Computed values

With r2SCAN meta-GGA, we obtain for BeCu on Si(111) a γ_int of 0.79 J m-2.
Calculations on CuAu(101) on Zr-ended SrZrO3(010) (orthorhombic perovskite structure) with r2SCAN+rVV10 (remark: this method failed a lab check: a work of adhesion's change between two substrates) yield a W_sep of 1.14 J m-2, an interfacial work of adhesion (bounded above by 2γ of the metal) of 1.14 J m-2 and a contact angle of 101 °.